Formula  Space group  System  Method  Remark  Result
orthorhombic NaCa2Ga4  Immm, orthorhombic  ε_biax = -2.25% in the (100) plane  r²SCAN  doubtful  strain energy 4.201 meV/atom
orthorhombic Cu4Cd2HfSnS8  Amm2, orthorhombic  +1.6% [100] uniaxial strain  GGA-PBEsol  -  strain energy 1.069 meV/atom; uniaxial stress σ (positive in tension) 1.118 GPa